DFT results

PBEsol predicts that Ti5ZnSb3 (space group P6_3/mcm) has a bulk modulus of 129 GPa.
HSE06 gives HfZr3O8 (space group P1) a calculated least direct gap of 5.74 eV.
r²SCAN gives HgCdIn6Ge6Sb2O28 (space group R-3m) a shear modulus of 91 GPa and a Young's modulus of 240 GPa.
r²SCAN gives Mg15AlTe16 (space group C2/m) a formation energy of -0.99 eV/atom.
r²SCAN predicts that RbNi2B2 (space group Cmcm) has a volume of 17.4 Å³/atom.
r²SCAN+rVV10 gives BaSc2Hf4Se12 (space group P-31m) a magnetic moment of 0.00 μB/atom.
r²SCAN+U gives Ca8Mo7O28(BO3) (space group P1) a bulk modulus of 77 GPa.
r²SCAN predicts that a ZnSeO4(100) slab (space group I-4) has an ionization potential of 8.91 eV.
r²SCAN predicts that a TaNb29O31(120) slab (space group P4) has a surface energy of 1.67 J/m2.
r²SCAN gives SmPd2Pb (space group Pmma) a shear modulus of 26 GPa and a Young's modulus of 70 GPa.
r²SCAN+rVV10 gives a Sr4Bi3(100) slab (space group I-43d) a surface energy of 0.60 J/m2.
HSE06 gives Ag4Zn4Sn3O12 (space group R3m) a calculated band gap with spin-orbit coupling of 1.76 eV, a density of 6.48 g/cm³ and an energy above competing phases of 54 meV/atom.
r²SCANh gives Ca23GeSb8(BO3)8 (space group P3) a volume of 18.3 Å³/atom.
r²SCAN predicts that NiPt2GaSb2 (space group P6_3/mmc) has a bulk modulus of 143 GPa.
r²SCAN gives NaLiLa4Co2O12 (space group R-3) a density of 6.39 g/cm³, an energy above competing phases of 26 meV/atom and a cohesive energy of 5.63 eV/atom.
r²SCAN+U+rVV10 gives MnReAsO7 (space group P-3) a shear modulus of 37 GPa and a Young's modulus of 94 GPa.